{"formula": "amorphous In-Zn oxide (In:Zn = 2:1)", "case": "O atom (bonded to 3 In and 1 Zn; 3.68 Å from the defect) at an O vacancy holding one H (charge +1; as H on metal; the missing O was bonded to 4 In; nearest metals In at 2.1 Å, In at 2.2 Å, In at 2.4 Å, In at 2.8 Å and Zn at 3.7 Å)", "xc": "HSE06 on r2SCAN geometries", "remark": "such values missed their lab check; a learned potential made the glass; the structure isn't a minimum in HSE06", "¹⁷O quadrupolar coupling constant C_Q [MHz]": 1.29}